First-principles data

Mg2BN2Cl (C2/c)
functional: r²SCAN
static relative permittivity: 7.7

Li2AuInCl6 (R3)
functional: r²SCAN
static relative permittivity: 10.7

ScAgSeTe (R-3m)
functional: GGA-PBEsol
remark: doubtful
static relative permittivity: 26.5

Al3PAs2 (#186)
functional: GGA-PBEsol
static relative permittivity: 11.3

Ca2SiS4 (#40)
functional: GGA-PBEsol
static relative permittivity: 12.1

Ag2HfCl2Br4 (#12)
functional: r²SCAN
static relative permittivity: 9.5

Mg2CdZnSe4 (Cm)
functional: GGA-PBEsol
static relative permittivity: 8.8

half-Heusler TiPdGe
functional: GGA-PBEsol
static relative permittivity: 26.3